First-principles data

- Cl on the Co site at the Σ11 (113)[1-10] symmetric tilt grain boundary in fluorite CoSi2, solute swapped for a Co atom 3.6 Å from the plane of the boundary, one per 0.94 nm² of boundary area: r²SCAN (remark: not checked against measurements) energy of the segregated solute minus that of the solute on a substitutional site in bulk CoSi2 0.63 eV